DFT results

| Compound | Case | Functional | Remark | ⁶⁷Zn quadrupolar coupling constant C_Q [MHz] |
|---|---|---|---|---|
| amorphous InGaZnO4 of low density (5.53 g/cm³) | Zn atom (bonded to 5 O; 3.06 Å from the defect) at interstitial H (charge +1; as a hydroxyl; nearest metals Zn at 2.3 Å, Ga at 2.4 Å, Zn at 2.8 Å, Zn at 2.9 Å and Zn at 3.1 Å) | LAK on r2SCAN geometries | such values missed their lab check; a learned potential made the glass | -17.5 |